DFT results

* HfSnO4 (hafnium tin oxide) (Cmmm), -2.25% biaxial strain in the (001) plane: DFT (LDA) calculated electronic band gap 2.3 eV
* BaCaHf2O6 (barium calcium hafnium oxide) (P4/mmm): HSEsol calculated electronic band gap 5.1 eV